Calculated properties

gaseous Co(allyl)(CO)⁺, doublet, cation of: (allyl)(carbonyl)cobalt by ωB97X-D3(BJ) → vibrational zero-point energy 2.146 eV